First-principles data

We ran DFT (PBE) on MoWN₂ (Cc) (-3% biaxial strain in the (001) plane, other dimensions held) and found that its DOS near E_F (about ±0.4 eV) is 0.394 states/eV per atom, its E_strain is 47.22 meV per atom and its avg. in-plane stress (+ = tension) is -26.46 GPa.

We ran r2SCAN+SOC on Mo₄ZrHfN₆ (P312) (-1% biaxial strain in the (0001) plane) and found that its DOS near E_F (about ±0.4 eV) is 0.295 states/eV per atom.

We ran RPBE on NiPtFeMn (Pmm2) (+3% biaxial strain in the (010) plane) (remark: doubtful) and found that its DOS near E_F (about ±0.4 eV) is 0.900 states/eV per atom and its maximum local spin moment is 3.657 μ_B.

When Fe₃Li₂TeO₈ (P6₃mc) (+2.25% biaxial strain in the (0001) plane, other dimensions held) is calculated with DFT (PBE) (remark: doubtful), the DOS near E_F (about ±0.4 eV) is 0.470 states/eV per atom and the E_strain is 6.785 meV per atom.

We ran r2SCAN meta-GGA on PbC2SiO8 (P3m1) (remark: doubtful) and found that its DOS near E_F (about ±0.4 eV) is 0.546 states/eV per atom.

When W₂VTa₃N₆ (Pmm2) is calculated with LAK, the DOS near E_F (about ±0.4 eV) is 0.335 states/eV per atom.

When Sn₃Ge₈Si₃ (Cm) (+0.75% uniaxial strain along [001]) is calculated with DFT (PBE), the DOS near E_F (about ±0.4 eV) is 0.086 states/eV per atom, the E_strain is 0.319 meV per atom and the uniaxial stress (tension positive) is 0.563 GPa.

When AlInAs2 (P3m1) is calculated with DFT (PBE), the DOS near E_F (about ±0.4 eV) is 0.210 states/eV per atom.

We ran r2SCAN+rVV10 on VMo₂TiTe₈ (Pm) and found that its DOS near E_F (about ±0.4 eV) is 0.468 states/eV per atom.

We ran vdW-DF on Co₄Ag₂PtNi (P4/mmm) and found that its DOS near E_F (about ±0.4 eV) is 1.427 states/eV per atom, its spin polarization near the Fermi level is -77.52 % and its maximum local spin moment is 1.675 μ_B.

We ran WC on Ga₇Cs (R3̄m) and found that its DOS near E_F (about ±0.4 eV) is 0.197 states/eV per atom.

When TiZrGe₂ (Pmma) is calculated with DFT (PBE), the DOS near E_F (about ±0.4 eV) is 0.569 states/eV per atom.

When Si₅GeP₈ (Pm) is calculated with PW91, the DOS near E_F (about ±0.4 eV) is 0.133 states/eV per atom.

We ran DFT (PBEsol) on Sn₃Zn₃Pt₁₀ (Amm2) (-2.4% biaxial strain in the (100) plane) (remark: doubtful: the average over energy may be far from the value at the Fermi level itself, and can even change the other way) and found that its DOS near E_F (about ±0.4 eV) is 0.314 states/eV per atom.

In the lab, Fe3O4 (Fd-3m) shows an ordered moment of 3.82 μB (single crystal, for Fe, 298 K, A (tetrahedral) site, 1.2% Ti, room temperature uncertain). We ran DFT (PBE) on magnetite (iron(II,III) oxide) (Fd3̄m) and found that its DOS near E_F (about ±0.4 eV) is 0.495 states/eV per atom and its maximum local spin moment is 3.560 μ_B.

When Cr₃MoO₈ (P2/m) (-1.6% uniaxial strain along [001]) is calculated with DFT (PBE), the DOS near E_F (about ±0.4 eV) is 0.321 states/eV per atom, the spin polarization near the Fermi level is 65.97 % and the maximum local spin moment is 2.496 μ_B.

We ran DFT (PBEsol) on NiCo₃Si₈ (R3̄m) (-1% biaxial strain in the (0001) plane) and found that its DOS near E_F (about ±0.4 eV) is 0.259 states/eV per atom, its E_strain is 2.912 meV per atom and its avg. in-plane stress (+ = tension) is -3.663 GPa.

We ran optB88-vdW on NiWO4 (Cmmm) (no spin) (remark: doubtful) and found that its DOS near E_F (about ±0.4 eV) is 0.586 states/eV per atom.

When Ge₃Si₃P₈ (C2) is calculated with DFT (PBEsol), the DOS near E_F (about ±0.4 eV) is 0.265 states/eV per atom.

When SnHgMn₂ (Pmmm) (+4.5% biaxial strain in the (100) plane, other dimensions held) is calculated with DFT (PBE), the DOS near E_F (about ±0.4 eV) is 0.714 states/eV per atom, the maximum local spin moment is 3.747 μ_B and the avg. in-plane stress (+ = tension) is 5.396 GPa.

We ran vdW-DF on HfTiSi2 (Pmc21) (+4.5% biaxial strain in the (001) plane, other dimensions held) and found that its DOS near E_F (about ±0.4 eV) is 0.387 states/eV per atom.

We ran DFT (PBEsol) on FeCu₂GeSe₄ (I4̄2m) (on the lattice of Cu2FeSnSe4) and found that its DOS near E_F (about ±0.4 eV) is 0.423 states/eV per atom and its maximum local spin moment is 3.019 μ_B.

When trilayer nickelate La438 (+2% biaxial strain in the (100) plane, other dimensions held) is calculated with DFT (PBE) (remark: doubtful), the DOS near E_F (about ±0.4 eV) is 0.252 states/eV per atom, the spin polarization near the Fermi level is -40.91 % and the maximum local spin moment is 0.648 μ_B.

When PdCo₂RuSi₈ (Pmmm) (at 16 GPa) is calculated with DFT (PBEsol), the DOS near E_F (about ±0.4 eV) is 0.273 states/eV per atom.